Calculated properties

formula	space group	system	method	remark	result
rhombohedral Sr3Lu(BO3)3	R-3	-	hybrid DFT (HSE06)	-	theoretical band gap E_g 6.4 eV
hexagonal TiTa2W2B4C3	P-6m2	(20-25) slab	DFT (r2SCAN)	-	surface energy γ 3.4 J/m²
triclinic NiGe2O5	P-1	-	r2SCAN+U	-	average volume per atom 10 Å³/atom
ScSbSe2	R-3m	-	r2SCAN+rVV10	-	theoretical band gap E_g 0.0 eV
Er(OH)Se	P63mc	-	r2SCAN+rVV10	-	ρ_calc 7.10 g cm⁻³; energy above the convex hull of competing phases 4 meV atom⁻¹
monoclinic ZrSnGe2	C2/m	-	DFT (r2SCAN)	-	average volume per atom 21 Å³/atom
monoclinic tantalum diantimonide	C2/m	-	DFT (r2SCAN)	-	E_f -0.2 eV/atom
rhombohedral Ca2SBr2	R-3m	-	r2SCAN+rVV10	-	rigidity modulus 14 GPa; Young's modulus (Y) 36 GPa
Mg3Co2H12	P-4m2	-	DFT (r2SCAN)	-	E_f -0.3 eV/atom
monoclinic YVI5	C2/m	-	r2SCAN+U+rVV10	the magnetic order is undecided	largest atom-resolved magnetic moment 2.68 μ_B; saturation magnetization 0.00 T; E(lowest non-FM order) − E(FM) 0.0 meV per magnetic atom
rhombohedral CuAl3O6	R-3	-	DFT (r2SCAN)	-	magnetization M 0.0 μB per atom
wurtzite-derived Mg2SbN3	-	-	DFT (r2SCAN)	-	average volume per atom 14 Å³/atom
monoclinic SnGe5Si	C2	-	DFT (r2SCAN)	-	E_f 0.0 eV/atom
LiIrP2	P63/mmc	-	HSEsol	-	theoretical band gap E_g 0.3 eV
Re3Se4F	P-1	-	r2SCAN+rVV10	-	theoretical band gap E_g 1.4 eV
trigonal CuTi2SbO6	P31m	-	DFT (r2SCAN)	-	ρ_calc 4.43 g cm⁻³; energy above the convex hull of competing phases 70 meV atom⁻¹; cohesive energy 5.66 eV/atom